DFT results

Within PBEsol on HSE06 geometries, zirconium on the aluminum site adjacent to zirconium on the aluminum site in AlN (charge -1, spin 1/2, about Cs symmetry, nucleus: Al with 4 N at 1.83 to 1.90 Å, 3.25 Å from the atom with the most spin, mean of 2 alike) (remark: the isotropic part lacks core polarization) is found to have an a$_{iso}$(²⁷Al) of 18.4 MHz and an axial part b of the aluminum-27 hyperfine interaction (A∥ = A$_{iso}$ + 2b) of 1.10 MHz.
Zirconium on the aluminum site adjacent to fluorine on the oxygen site in corundum (Al$_2$O$_3$) (charge -1, spin 1/2, about C1 symmetry, nucleus: Al with 1 F at 1.73 Å and 5 O at 1.88 to 1.98 Å, 3.1 Å from the atom with the most spin) was studied in HSE06 (remark: the isotropic part lacks core polarization), where its a$_{iso}$(²⁷Al) equals 13.8 MHz and its axial part b of the aluminum-27 hyperfine interaction (A∥ = A$_{iso}$ + 2b) equals 3.04 MHz.